| crystal | case | functional | remark | electric quadrupole coupling constant C_Q of the O-17 nucleus [MHz] |
|---|---|---|---|---|
| low-density a-InGaZnO4 (ρ = 5.53 g/cm³) | O atom (bonded to 3 Ga; 3.31 Å from the defect) at an O vacancy holding two H (charge 0; as two H on metals; the missing O was bonded to 1 Ga and 2 Zn; nearest metals Zn at 1.7 Å, Ga at 2.2 Å, Zn at 2.6 Å, Zn at 3.3 Å and Ga at 3.7 Å) | HSE06 on r²SCAN geometries | such values missed their lab check; a learned potential made the glass; includes a lasting rearrangement of the glass | 4.94 |